## O-precovered Ru(0001) (0.25 ML, hcp sites, 2×2), surface Ru atom (bonded to O and 9 Ru, and to Cl of the adsorbate; 1.1 Å below the adsorbate-free surface's top heavy atom; one of 2 alike) beside reacted MoOCl4 (split into Cl3MoO (on O and Ru) and Cl (on Ru)), areal coverage of 0.99 per square nanometer
r2SCAN ΔSCF on r2SCAN+rVV10 geometries results
remark: its lab check passed, but had no case like this; other products may be lower
core-level Ru 3d5/2 binding energy (from the Fermi level, calibrated to one measured line): 280.15 eV
core-level Ru 3d5/2 binding-energy shift (relative to the substrate's own line): 0.16 eV
initial-state part of the Ru 3d5/2 shift (relative to the substrate's own line): 0.23 eV
final-state (screening) part of the Ru 3d5/2 shift (relative to the substrate's own line): -0.07 eV